Calculated properties

HgGa7 (Fm-3m) by HSE06 (remark: without LO-TO splitting) → highest optical phonon frequency at Γ 142 cm-1